Simulation summary

revPBE gives the (001) surface of Ni2Cu3 (Immm) (12.4 Å film) a computed energy band gap of 0.0 eV.
r2SCAN+rVV10 gives germanous oxide (GeO) (P4/nmm) a computed energy band gap of 1.0 eV.